BeO [I41md] was studied in r2SCAN, where its theoretical least direct gap equals 5.54 eV. Experiment gives BeO (wurtzite, P63mc) a band gap of 10.5 eV (approximate value).
trigonal C1 N1 Ti6 [P-31c] was studied in the RPA on the bulk modulus (on r2SCAN's orbitals), where its bulk modulus by the RPA equals 154 GPa.
orthorhombic Au1 P1 [Imma] was studied in r2SCAN+rVV10, where its net magnetic moment equals 0.0 μB per atom.
Within r2SCAN, rhombohedral Fe6 Pd1 [R-3] is found to have a density of 8.45 g/cm³, an energy above competing phases of 21 meV/atom, a cohesive energy of 4.60 eV/atom and a states at Fermi level of 0.54 per eV per atom.
Within r2SCAN, cubic stannous chloride [Fm-3m] is found to have a shear modulus of 12 GPa and a Young's modulus of 32 GPa.
Within HSE06, KFeSe2 [C2/c] is found to have a theoretical least direct gap of 1.85 eV.
Within r2SCAN, tetragonal Fe6 Sc1 Ti1 Zr1 [I-4m2] is found to have a density of 6.71 g/cm³, an energy above competing phases of 2 meV/atom, a cohesive energy of 4.92 eV/atom and a states at Fermi level of 0.47 per eV per atom.
NiSc2O5 [Cmcm] was studied in r2SCAN+U (remark: the magnetic order is undecided), where its largest atomic moment equals 0.49 μB, its magnetisation equals 0.00 T, its size of the spin polarisation at Fermi level equals 97 % and its lead of parallel spins over the best other order equals 0.0 meV per magnetic atom.
Within HSE06, monoclinic Al1 In1 Ni2 O5 [P21] is found to have a formation energy of -2.0 eV per atom.
Within r2SCAN, trigonal cobalt ditelluride [P-3m1] is found to have a density of 7.50 g/cm³, an energy above competing phases of 16 meV/atom, a cohesive energy of 3.24 eV/atom and a states at Fermi level of 0.46 per eV per atom. Experiment gives CoTe2 (marcasite, Pnnm) a density of 8 g/cm³ (from X-ray cell) and a cohesive energy of 3.1 eV per atom (atomization enthalpy at 298 K, emf cell).
Within r2SCAN, a (1 1 0)-oriented surface of cubic Fe4 Sn12 Sr3 Th1 [Pm-3n] is found to have a work function of 3.3 eV.
SrSn2O5 [Pbam] was studied in r2SCAN, where its volume equals 14 Å³ per atom.
Within r2SCAN, rhombohedral Hf1 Li1 Mg1 Nb1 O6 [R3] is found to have a density of 6.00 g/cm³, an energy above competing phases of 38 meV/atom and a cohesive energy of 6.42 eV/atom.
monoclinic As3 Ga5 P2 [C2] was studied in HSE06, where its volume equals 22 Å³ per atom.
Within r2SCAN, trigonal Fe5 Sn1 [P-3m1] is found to have a net magnetic moment of 2.2 μB per atom.
Within r2SCAN, tetragonal Ca7 Co8 La1 N8 [P-4m2] is found to have a volume of 15 Å³ per atom.
Within HSE06, tetragonal In2 Ir1 O6 [P42/mnm] is found to have a theoretical band gap of 1.2 eV.
Within r2SCAN, YIn4N5 [Pnma] is found to have a net magnetic moment of 0.0 μB per atom.
Within r2SCAN+rVV10, monoclinic F2 Ru1 S1 [Pc] (remark: the magnetic order is undecided) is found to have a largest atomic moment of 1.07 μB, a magnetisation of 0.10 T, a size of the spin polarisation at Fermi level of 55 % and a lead of parallel spins over the best other order of -1 meV per magnetic atom.
Within r2SCAN, ScTiO3 [R-3] is found to have a volume of 11 Å³ per atom.
orthorhombic gallium(III) oxide [Cmc21] was studied in r2SCAN+rVV10, where its bulk modulus equals 53 GPa. Experimentally, Ga2O3 (β, C2/m) has a bulk modulus of 202 GPa.
antifluorite beryllium carbide was studied in r2SCAN, where its shear modulus equals 243 GPa and its Young's modulus equals 524 GPa. Experiment gives it a Young's modulus of 314.4 GPa (CaF2 type).
LiGaP4O12 [Pbcn] was studied in HSE06, where its theoretical least direct gap equals 7.46 eV.
Within r2SCAN, trigonal Al1 Cr3 Te6 [P-31m] is found to have a theoretical band gap of 0.0 eV.